Within r2SCAN, Y2Pd3AgAl4 (P-4m2) is found to have a color coordinate L* of 82, an a* coordinate in CIELAB color space of 2, a CIE b* of 14 and a CIELAB chroma C* of 14.

Ag$_2$BaMg$_2$ (I4/mmm) was studied in r2SCAN, where its color coordinate L* equals 88, its a* coordinate in CIELAB color space equals 1, its CIE b* equals 0.00 and its CIELAB chroma C* equals 1.

TaNb4C4 (I4/m) was studied in r2SCAN, where its color coordinate L* equals 78, its a* coordinate in CIELAB color space equals 3, its CIE b* equals 0.00 and its CIELAB chroma C* equals 3.

InMg$_2$Sn$_2$ (P4/mbm) was studied in r2SCAN, where its color coordinate L* equals 92, its a* coordinate in CIELAB color space equals 0.00, its CIE b* equals 1 and its CIELAB chroma C* equals 1.

AsCs$_2$PYb$_2$ (P4mm) was studied in r2SCAN+rVV10, where its color coordinate L* equals 53, its a* coordinate in CIELAB color space equals -3, its CIE b* equals -8 and its CIELAB chroma C* equals 8.

AlGaTa$_6$ (R-3) was studied in r2SCAN, where its color coordinate L* equals 81, its a* coordinate in CIELAB color space equals -3, its CIE b* equals 4 and its CIELAB chroma C* equals 5.

AgBTi (R-3m) was studied in r2SCAN, where its color coordinate L* equals 78, its a* coordinate in CIELAB color space equals 0.00, its CIE b* equals 13 and its CIELAB chroma C* equals 13.

Within r2SCAN+rVV10, AuS$_2$Sb$_2$ (P2$_1$/m) is found to have a color coordinate L* of 69, an a* coordinate in CIELAB color space of 0.00, a CIE b* of -1 and a CIELAB chroma C* of 1.

HoNiSi2 (Cmcm) was studied in r2SCAN, where its color coordinate L* equals 75, its a* coordinate in CIELAB color space equals -1, its CIE b* equals 3 and its CIELAB chroma C* equals 3.

ScZn2 (P63/mmc) was studied in r2SCAN, where its color coordinate L* equals 79, its a* coordinate in CIELAB color space equals -2, its CIE b* equals 13 and its CIELAB chroma C* equals 13.

Within r2SCAN, ScZnSi (P63/mmc) is found to have a color coordinate L* of 76, an a* coordinate in CIELAB color space of 0.00, a CIE b* of 1 and a CIELAB chroma C* of 2.

MoNb$_2$Rh (P4/mmm) was studied in r2SCAN, where its color coordinate L* equals 85, its a* coordinate in CIELAB color space equals 0.00, its CIE b* equals 7 and its CIELAB chroma C* equals 7.

AlInMg$_2$ (Pmmm) was studied in r2SCAN, where its color coordinate L* equals 93, its a* coordinate in CIELAB color space equals 0.00, its CIE b* equals -2 and its CIELAB chroma C* equals 2.

Within r2SCAN, Ag$_3$F$_8$Hf (Pm-3m) is found to have a color coordinate L* of 32, an a* coordinate in CIELAB color space of -1, a CIE b* of -6 and a CIELAB chroma C* of 6.

FeGa$_3$La (Pm-3m) was studied in r2SCAN, where its color coordinate L* equals 75, its a* coordinate in CIELAB color space equals 4, its CIE b* equals 2 and its CIELAB chroma C* equals 4.

Within r2SCAN, Al$_3$Sb$_3$Zr$_{10}$ (P-62m) is found to have a color coordinate L* of 79, an a* coordinate in CIELAB color space of -4, a CIE b* of 7 and a CIELAB chroma C* of 8.

Within r2SCAN, AlPtSrZn (R3m) is found to have a color coordinate L* of 83, an a* coordinate in CIELAB color space of 2, a CIE b* of 12 and a CIELAB chroma C* of 12.

P$_3$Se$_4$SiY$_8$ (R-3m) was studied in r2SCAN, where its color coordinate L* equals 57, its a* coordinate in CIELAB color space equals 4, its CIE b* equals -4 and its CIELAB chroma C* equals 6.

SrSn2Sb (P4/mmm) was studied in r2SCAN+rVV10, where its color coordinate L* equals 91, its a* coordinate in CIELAB color space equals 0.00, its CIE b* equals 2 and its CIELAB chroma C* equals 2.

Mg4Au (I4/m) was studied in r2SCAN, where its color coordinate L* equals 93, its a* coordinate in CIELAB color space equals -1, its CIE b* equals -1 and its CIELAB chroma C* equals 2.

Ga$_8$In (I4/mmm) was studied in r2SCAN, where its color coordinate L* equals 97, its a* coordinate in CIELAB color space equals 0.00, its CIE b* equals 0.00 and its CIELAB chroma C* equals 0.00.

Within r2SCAN, Zr3O (R-3c) is found to have a color coordinate L* of 78, an a* coordinate in CIELAB color space of 0.00, a CIE b* of 3 and a CIELAB chroma C* of 3.

RhRu$_6$V$_5$ (Immm) was studied in r2SCAN, where its color coordinate L* equals 85, its a* coordinate in CIELAB color space equals 1, its CIE b* equals -2 and its CIELAB chroma C* equals 2.

Within r2SCAN, BaPd$_2$Si$_2$ (Cmcm) is found to have a color coordinate L* of 75, an a* coordinate in CIELAB color space of -1, a CIE b* of 10 and a CIELAB chroma C* of 10.

Within r2SCAN, GeLi$_5$Pd$_6$ (Cmmm) is found to have a color coordinate L* of 83, an a* coordinate in CIELAB color space of 0.00, a CIE b* of 4 and a CIELAB chroma C* of 4.

Au$_4$CaMg$_2$Sc (R-3m) was studied in r2SCAN, where its color coordinate L* equals 85, its a* coordinate in CIELAB color space equals 0.00, its CIE b* equals 13 and its CIELAB chroma C* equals 13.

Au$_3$LaZn$_9$ (C2/m) was studied in r2SCAN, where its color coordinate L* equals 85, its a* coordinate in CIELAB color space equals 0.00, its CIE b* equals 4 and its CIELAB chroma C* equals 4.

Within r2SCAN, GaHfIrRu (F-43m) is found to have a color coordinate L* of 77, an a* coordinate in CIELAB color space of -2, a CIE b* of 11 and a CIELAB chroma C* of 11.

Au$_3$Mg$_2$Sc (P-3m1) was studied in r2SCAN, where its color coordinate L* equals 84, its a* coordinate in CIELAB color space equals 3, its CIE b* equals 7 and its CIELAB chroma C* equals 8.

Ag$_2$AuY$_3$ (P4/mmm) was studied in r2SCAN, where its color coordinate L* equals 70, its a* coordinate in CIELAB color space equals 7, its CIE b* equals 13 and its CIELAB chroma C* equals 15.

NSScZr (R3m) was studied in r2SCAN, where its color coordinate L* equals 74, its a* coordinate in CIELAB color space equals -2, its CIE b* equals 9 and its CIELAB chroma C* equals 9.

Co$_2$P$_2$Y (P-3m1) was studied in r2SCAN, where its color coordinate L* equals 77, its a* coordinate in CIELAB color space equals -3, its CIE b* equals 10 and its CIELAB chroma C* equals 11.